Computed values

## FrAu3S2 (P-3m1)
DFT (PBEsol) results
bulk modulus: 12 GPa

## Pd-Ga compound PdGa2 (Fm-3m, #225)
PET-OMAD-S (machine-learned potential) results
energy of formation: -0.46 eV per atom

## Cs2Na2PoTe (Imma, #74)
hybrid DFT (HSE06) results
mean distance from Te to its 4 nearest neighbours: 3.178 Å

## InAl4N5 (indium aluminum nitride) (I-4, #82)
DFT (PBEsol) results
elastic constant C33: 265.4 GPa
elastic constant C44: 151.7 GPa
Poisson's ratio (Hill average): 0.267
Vickers hardness (empirical estimate): 15.49 GPa
longitudinal speed of sound in a polycrystal: 8.667 km/s
transverse speed of sound in a polycrystal: 4.886 km/s

## Ti4S3Se3Te2 (P3m1, #156)
rVV10 results
volume: 23.2 Å³ per atom

## TlNiF6 (R-3)
PBEsol+U results
net moment: 0.12 μB per atom

## Mg-Cu-Ga compound Mg4Cu3Ga (P4/mmm, #123)
MS-B86bl results
density of states within about 0.2 eV of the Fermi level: 0.293 states/eV per atom

## MgVI4 (magnesium vanadium iodide) (R-3m, #166), +2.4% axial strain in the [11-20] direction
PET-OMat-S+D3(BJ) (machine-learned potential) results
lowest optical phonon at the zone centre (negative if imaginary): 13.95 cm⁻¹

## Rb4ZnP2 (rubidium zinc phosphide) (R-3m, #166)
hybrid DFT (HSE06) results
bulk modulus: 16 GPa

## LuInGa2N4 (lutetium indium gallium nitride) (P3m1, #156)
DFT (r2SCAN) results
hole mass (harmonic mean over directions): 0.717 m_e

## HfZrTaN3 (hafnium zirconium tantalum nitride) (C2/c, #15)
DFT (r2SCAN) results
density of states within about 0.4 eV of the Fermi level: 0.342 states/eV per atom
highest zone-centre vibration of the computed cell: 575.8 cm⁻¹

## MgTe (magnesium telluride) (R-3m, #166), -2% axial strain in the [11-20] direction
rev-vdW-DF2 results
lowest optical phonon at the zone centre (negative if imaginary): 59.45 cm⁻¹
mean lattice thermal conductivity at 300 K: 5.338 W/(m K)
lattice thermal conductivity across the c axis at 300 K: 7.304 W/(m K)
lattice thermal conductivity along the c axis at 300 K: 1.406 W/(m K)
mean lattice thermal conductivity at 300 K with a single isotope of each element: 5.468 W/(m K)

## In-Sn compound In4Sn (C2/m, #12), under biaxial strain of -0.75% in the (001) plane
DFT (r2SCAN) results
density of states within about 0.2 eV of the Fermi level: 0.420 states/eV per atom
energy relative to the unstrained cell: 0.861 meV/atom
mean in-plane stress, positive in tension: -0.693 GPa

## Al-Au-Cu compound AlAu2Cu9 (P-3m1, #164)
r2SCAN+D4 results
volume: 12.6 Å³ per atom

## Ba2LaSbO6 (Fm-3m, #225)
r2SCAN+D3(BJ) results
volume: 16.1 Å³ per atom

## La-Ir-Ga compound La2Ir3Ga (R-3m, #166)
DFT (PBEsol) results
resistivity times mean free path, ρλ (in the basal plane): 18.93 10⁻¹⁶ Ω m²
resistivity times mean free path, ρλ (along c): 22.33 10⁻¹⁶ Ω m²
Poisson's ratio (Hill average): 0.359
longitudinal speed of sound in a polycrystal: 4.057 km/s
transverse speed of sound in a polycrystal: 1.901 km/s
elastic Debye temperature: 240.4 K

## Ge4RuP4 (P1, #1), under biaxial strain of +3% in the (001) plane
vdW-DF3-opt2 results
energy relative to the unstrained cell: 20.17 meV/atom
mean in-plane stress, positive in tension: 5.702 GPa

## LiAgS (lithium silver sulfide) (F-43m, #216)
AM05 results
elastic constant C44: 24.54 GPa
Poisson's ratio (Hill average): 0.323
longitudinal speed of sound in a polycrystal: 4.338 km/s
transverse speed of sound in a polycrystal: 2.218 km/s
elastic Debye temperature: 286.2 K

## Ba2CaTe3 (barium calcium telluride) (P-3m1, #164)
DFT (PBEsol) results
energy of formation: -1.73 eV per atom

## Cu3As2O8 (P-1)
hybrid DFT (HSE06) results
remark: not the ground state
energy of formation: -1.06 eV per atom
experiment: Cu3As2O8 (P21/c): formation enthalpy = -1522.6 kJ/mol (298 K)

## LaHI2 (P63/mmc, #194)
rVV10+SOC results
hole mass (harmonic mean over directions): 5.107 m_e

## Ni-In compound NiIn2 (P4/mmm, #123)
r2SCAN+rVV10 results
volume: 19.2 Å³ per atom

## HgCdZn2Te4 (mercury cadmium zinc telluride) (P-4m2, #115)
PET-OMat-S (machine-learned potential) results
energy of formation: -0.38 eV per atom

## SrCa2PbTeSe3 (Pm, #6)
PET-OMAD-S (machine-learned potential) results
remark: without LO-TO splitting
top optical phonon: 213 cm⁻¹

## BaSrCa2S8 (barium strontium calcium sulfide) (P2, #3)
optB88-vdW results
mean electron mass: 0.68 electron masses

## BaTiF6 (barium titanium fluoride) (R-3m, #166), -1.2% axial strain in the [11-20] direction
B3PW91 results
calculated smallest direct gap: 6.960 eV

## K3NaN4Br2 (Cm, #8), lattice parameters set to K3NaN4Cl2 values
HSEsol results
calculated band gap: 0.00 eV

## ZrWSn2Se3S5 (P1, #1)
DFT (PBEsol) results
bulk modulus: 30 GPa

## SnSiGe2 (P3m1, #156), +1.5% axial strain in the [1-100] direction
DFT (r2SCAN) results
energy relative to the unstrained cell: 1.944 meV/atom
uniaxial stress, positive in tension: 1.651 GPa

## SrClI (P4/nmm)
DFT-LDA results
volume: 29.1 Å³ per atom

## Rb2TeBr4I2 (C2/m, #12)
optB88-vdW results
volume: 38.5 Å³ per atom

## Ag2AlGaSe2Te2 (C2)
DFT-LDA results
calculated band gap: 0.52 eV